DFT results

crystal	space group	method	remark	excess enthalpy over a mechanical mixture of R3m GeSi8C and R3m PbSi8C [meV atom⁻¹]
monoclinic PbGeSi16C2	Cm, no. 8	WC	doubtful: it includes the strain energy of another functional's geometry	0.882